Cr3AlZn2S8 (R-3m) by r2SCAN+rVV10 (remark: doubtful: it includes the strain energy of another functional's geometry) -> energy of mixing from ZnCr2S4 and ZnAl2S4 in the I41/amd structure -2.578 meV/atom